Computed values

Compound & Space group & System & Theory & Energy of formation [eV per atom] \\
\hline
Al3PSe3 & Pmn21, no. 31 & - & r²SCAN & -0.89 \\
Be2Mg2TeSe3 & C2, no. 5 & - & HSE & -1.02 \\
Tl8Rb6O6Te & R-3, no. 148 & - & r²SCAN+rVV10 & -0.82 \\
Nb3PtB4 & Pmmm & no spin & GGA-PBE & -0.72 \\